{"compound": "hexagonal Pd2Ba3", "space_group": "P6_3/mmc", "system": "(0001) slab", "method": "DFT (PBEsol)", "work function [eV]": 2.00}